First-principles data

EuFeCoP$_{2}$ (I$\bar{4}$m2, No. 119) was studied in DFT (LDA), where its DOS near E$_{F}$ (about ±0.2 eV) equals 0.767 states/eV per atom, its spin polarisation near the Fermi level equals 31.50 % and its maximum local spin moment equals 6.553 Bohr magnetons.

Within DFT (PBEsol), TiIrRhIn (I-4m2) (+1% biaxial strain in the (001) plane) is found to have a DOS near E$_{F}$ (about ±0.2 eV) of 0.305 states/eV per atom, an average Fermi velocity of 5.993 10⁵ m/s, a strain energy E$_{s}$ of 2.367 meV/atom and an average in-plane stress (σ$_{xx}$ + σ$_{yy}$)/2 (tensile > 0) of 2.615 GPa.

Within SOGGA, Ti$_{3}$Zn$_{2}$Ga (P4/mmm, No. 123) is found to have a DOS near E$_{F}$ (about ±0.2 eV) of 0.950 states/eV per atom.

GaAl$_{3}$N$_{3}$As (Pm, No. 6) (+0.8% [100] uniaxial strain) was studied in DFT (r2SCAN), where its DOS near E$_{F}$ (about ±0.2 eV) equals 0.047 states/eV per atom, its strain energy E$_{s}$ equals 0.666 meV/atom and its axial stress under uniaxial loading (tensile positive) equals 2.019 GPa.

Within rVV10, Pt$_{2}$Se$_{3}$Te (P3m1, No. 156) (at a pressure of 0.5 GPa) is found to have a DOS near E$_{F}$ (about ±0.2 eV) of 0.323 states/eV per atom.

Within DFT (r2SCAN), Ba$_{2}$RuAgC (P4/mmm, No. 123) (remark: doubtful) is found to have a DOS near E$_{F}$ (about ±0.2 eV) of 0.555 states/eV per atom.

Nb$_{4}$N$_{5}$ (I4/m, No. 87) (biaxially strained by +1.6% in the (001) plane, cell otherwise fixed) was studied in DFT (PBEsol), where its DOS near E$_{F}$ (about ±0.2 eV) equals 0.234 states/eV per atom, its strain energy E$_{s}$ equals 11.62 meV/atom and its average in-plane stress (σ$_{xx}$ + σ$_{yy}$)/2 (tensile > 0) equals 10.01 GPa.

YGa2Si2 (C2/m) was studied in vdW-DF3-opt2, where its DOS near E$_{F}$ (about ±0.2 eV) equals 0.442 states/eV per atom.

Within rVV10, Ca2RhZn3 (R-3m) is found to have a DOS near E$_{F}$ (about ±0.2 eV) of 0.663 states/eV per atom.

ZrTi2S5Se (P3m1) was studied in vdW-DF3-opt2, where its DOS near E$_{F}$ (about ±0.2 eV) equals 0.159 states/eV per atom.

Within HSE03, ScCdNi$_{4}$ (F$\bar{4}$3m, No. 216) (using the ScMnNi$_{4}$ cell parameters) is found to have a DOS near E$_{F}$ (about ±0.2 eV) of 0.443 states/eV per atom.

Within AM05, W2IrRu (I4/mmm) (on the lattice of W2IrCo) is found to have a DOS near E$_{F}$ (about ±0.2 eV) of 0.715 states/eV per atom and an average Fermi velocity of 6.566 10⁵ m/s.

Hf$_{2}$NS (P6$_{3}$/mmc, No. 194) was studied in PBEsol+SOC, where its DOS near E$_{F}$ (about ±0.2 eV) equals 0.404 states/eV per atom.

Nb$_{2}$TiMo (F$\bar{4}$3m, No. 216) (using the Nb$_{2}$WMo cell parameters) was studied in MS-PBEl, where its DOS near E$_{F}$ (about ±0.2 eV) equals 1.461 states/eV per atom and its average Fermi velocity equals 4.535 10⁵ m/s.

Within DFT (PBEsol), ZrMo$_{2}$CN$_{2}$ (I4mm, No. 107) is found to have a DOS near E$_{F}$ (about ±0.2 eV) of 0.487 states/eV per atom, an intraband plasma frequency ω$_{p}$ (isotropic average) of 6.078 eV, a Drude ħω_p (ab-plane component) of 7.211 eV, a ħω_p,c of 2.614 eV, a mean ρ$_{0}$ × λ over crystal directions of 7.908 10⁻¹⁶ Ω m² and a ρλ perpendicular to the c-axis of 5.795 10⁻¹⁶ Ω m².

Ta$_{3}$Co$_{2}$Cu (P$\bar{3}$m1, No. 164) was studied in DFT (r2SCAN), where its DOS near E$_{F}$ (about ±0.2 eV) equals 0.746 states/eV per atom.